Calculated properties

Formula, Space group, Case, Method, Result
monoclinic zirconium(IV) oxide, -, germanium dopant on a zirconium site complexed with a tantalum dopant on a zirconium site, PBE0, (2+/+) level relative to the valence band maximum 0.70 eV; (+/−) level relative to the valence band maximum 3.97 eV
(001)-oriented Ti3Sn5S12 surface, "Pm, #6", "S termination above Sn and S, from the bulk band edges", r2SCAN+rVV10, VBM depth below vacuum 5.2 eV